{"formula": "scheelite-type YVO4", "sg": "I41/a", "case": "La substituting for V, 1 in 4", "xc": "BEEF-vdW", "total magnetic moment per cell [Bohr magnetons]": 2, "maximum site-projected spin moment [Bohr magnetons]": 0.458}